Simulation summary

| Crystal | Symmetry | Case | Method | Remark | Result |
|---|---|---|---|---|---|
| HfSiO4 | I41/amd | vacancy of Si, charge -3, spin 1/2, about Cs symmetry, nucleus: O with 2 Hf at 2.05 to 2.13 Å and 1 O at 2.22 Å, with the most spin | PBEsol on HSE06 geometries | this charge is never the stable one | ¹⁷O isotropic hyperfine coupling constant -48.4 MHz; A_dip(¹⁷O) (A∥ = A_iso + 2A_dip) -110 MHz; eQV_zz/h at the ¹⁷O nucleus -11.6 MHz; site spin magnetisation (Voronoi-cell integration) 0.736 electrons |
| SiH₂(CH₂CH₃)(N(CH₃)₂) + ZnH(C₂H₅) product channel of the gas-phase SiH₃N(CH₃)₂ + Zn(C₂H₅)₂ reaction | - | - | ωB97X-D3(BJ) | - | length of the first reactant's silicon–hydrogen bond undergoing reaction 1.49 Å; MBO(Si–H) for the reacting bond in the first reactant 0.95; Hirshfeld charge q_Si in reactant 1 0.34 e; second reactant's reacting Zn–C bond length 1.96 Å; Mayer bond order of the reacting Zn-C bond in the second reactant 0.97; Hirshfeld charge of the zinc atom in the second reactant 0.48 e |